Computed values

| crystal | space group | method | remark | energy of mixing from Fe3InSn2 and Fe3InPb2 in the P6/mmm structure [meV/atom] |
|---|---|---|---|---|
| Fe₆In₂Sn₃Pb | Imm2, No. 44 | r2SCAN+rVV10 | not the ground state; doubtful: it includes the strain energy of another functional's geometry | 6.869 |